Calculated properties

rev-vdW-DF2 predicts that a sheet of InCr3O4Cl4 (space group Fmm2) (2 layers) has a hole effective mass (harmonic mean over directions) of 0.836 m₀ and a maximum atom-resolved spin moment of 2.850 Bohr magnetons.